Calculated properties

tetragonal Ti3GeO8 in P-4m2, No. 115
functional: r2SCAN meta-GGA
remark: doubtful: the cell and its end members may not have kept one structure
mixing energy relative to TiO2 and GeO2 in the Fd-3m structure: -24.05 meV per atom